First-principles data

Q: What does r2SCAN+rVV10 give for hexagonal Zr4InC2Se [P-6m2, No. 187]?
A: The density of states within about 0.2 eV of the Fermi level is 0.198 states/eV per atom.

Task: estimate the HSE06 result for tetragonal Ag3Au2Zn [P4/mmm, No. 123] (fixed Mg3Au2Zn cell).
Answer: density of states within about 0.2 eV of the Fermi level 0.252 states/eV per atom

Task: estimate the r2SCAN+SOC result for Ag4Pt2InAl [P-6m2] (remark: doubtful).
Answer: density of states within about 0.2 eV of the Fermi level 0.408 states/eV per atom

Q: What does GFN1-xTB (tight binding) give for NbWS4 [P2/m]?
A: The density of states within about 0.2 eV of the Fermi level is 0.636 states/eV per atom.